First-principles data

Q: What does r²SCAN+rVV10 give for one adsorbed Rh atom at a B-type step (triangular microfacet) of Rh(111) with an alternating Rh–Ti step edge (remark: this method missed its lab check on barriers; the adatom is metastable, as it's lower once it enters or rearranges the surface; the slab's magnetism may be an artefact; the added element's arrangement is assumed)?
A: The activation energy for adatom hopping on the upper terrace is 0.180 eV, the energy barrier for hops parallel to the step, at its lower edge is 0.577 eV, the E_hop for descent over the step (from the upper edge) is 0.727 eV, the ES barrier for descent by hopping, E_saddle(step) − E_saddle(terrace) is 0.096 eV, the E_ex for descent of the step (from the upper edge) is 0.019 eV and the Ehrlich-Schwoebel (ES) barrier, exchange mechanism, as descent saddle minus terrace saddle is -0.612 eV.